Crystal & Case & Theory & Remark & Result \\
\hline
CHOH adsorbed on Ru(0001) precovered with 5.9 O per nm² & 1.02 nm² cell & r2SCAN+rVV10//rev-vdW-DF2 & the same calculation in rev-vdW-DF2 missed its lab check on clean surfaces & formation energy referenced to gas-phase CH$_{4}$, H$_{2}$O and H$_{2}$ 1.22 eV \\
a Ga vacancy near the interface of HfO2 on GaN(0001) & 1.6 Å into the GaN from interface 2, the N face, (000-1), of GaN against HfO2, at a site bonded to 4 N, Fermi level at the VBM of GaN, against α-Ga & HSE & one site in one model; includes a wider rearrangement of the stack; not converged with the cell's size; a hybrid's energy for a metal is a doubtful reference; not checked against measurements & defect formation energy in charge state -3 10.81 eV \\
self-trapped holes (a peroxide at charge +2) in amorphous Ga-Zn oxide (Ga:Zn = 1:1) & on atoms within a few Å of an O site at the top of the valence band, originally bonded to Ga at 1.85 Å, Zn at 1.92 Å, Zn at 2.04 Å, Fermi level at the conduction band minimum, against the perfect film & HSE & a learned potential made the glass; not checked against measurements, and a related check on crystals missed; a single hole may be bound too weakly; one site in one model; a lower form of another sort isn't counted & formation energy in charge state +1 2.78 eV \\
CH(ads) on (Al,Sc)-terminated Al$_{3}$Sc(111) with N preadsorbed at 12.1 nm⁻² & supercell area of 1.16 nm² & optB88-vdW//rev-vdW-DF2 & the same calculation in rev-vdW-DF2 missed its lab check on clean surfaces; the surface itself rearranges; the layer rearranges into a higher form than its reference, and a lower one may exist; the layer has a lower arrangement that the search missed; may include a further rebuilding of the surface & energy of formation from CH$_{4}$(g) and H$_{2}$(g) -0.17 eV; change in E$_{ads}$ with respect to the pristine surface (positive = less strongly bound) -1.38 eV \\
one added water molecule (whole or as two hydroxyls) in amorphous In-Ga oxide (In:Ga = 1:5) & at a site beside a void where it rests at charge 0 as two hydroxyls, with O bonded to Ga at 1.94 Å, In at 2.18 Å, In at 2.62 Å, and O bonded to Ga at 2.06 Å, In at 2.15 Å, Fermi level at the conduction band minimum, against water vapour & DD-PBE0 & a learned potential made the glass; not checked against measurements, and a related check on crystals missed; without dispersion; one site in one model; includes a lasting rearrangement of the glass & formation energy in charge state 0 -0.60 eV \\
SiH3SiH2SiH2 adsorbed on Ru/Si-terminated CsCl-type RuSi(110) precovered with 6.2 CO per nm² & supercell area of 0.97 nm² & optB88-vdW//rev-vdW-DF2 & the same calculation in rev-vdW-DF2 missed its lab check on clean surfaces & energy of formation from SiH$_{4}$(g) and H$_{2}$(g) -1.13 eV \\
gallium substituting for aluminum near the interface of amorphous Al$_{2}$O$_{3}$ on amorphous InGaZn$_{4}$O$_{7}$ & 1.8 Å into the amorphous Al2O3 from interface 2, at a site bonded to 5 O, Fermi level at the VBM of amorphous InGaZn4O7, against α-Ga and fcc Al & HISS & one site in one model; not converged with the cell's size; a hybrid's energy for a metal is a doubtful reference; not checked against measurements & defect formation energy in charge state +2 0.84 eV \\
a Ga vacancy near the interface of SiO2 on the polar faces of Al0.25Ga0.75N & 0.8 Å into the Al0.25Ga0.75N from interface 1, the metal face, (0001), of Al0.25Ga0.75N against SiO2, at a site bonded to 3 N + 1 O, Fermi level at the VBM of Al0.25Ga0.75N, against α-Ga & HSE & one site in one model; includes a wider rearrangement of the stack; not converged with the cell's size; a hybrid's energy for a metal is a doubtful reference; not checked against measurements & defect formation energy in charge state -1 8.51 eV; defect formation energy in charge state -3 13.42 eV \\